{"formula": "Σ19 (116)[1-10] STGB in fcc Rh", "xc": "DFT (r2SCAN)", "nearest-neighbor Rh-Rh distance [Å]": 2.49}